Calculations on Zr4Sc5N10 (space group C2/m) with r2SCAN meta-GGA yield an average atomic basin volume of scandium from Bader analysis of 8.8 Å³, an average atomic basin volume of zirconium from Bader analysis of 10.9 Å³ and an average atomic basin volume of nitrogen from Bader analysis of 14.4 Å³.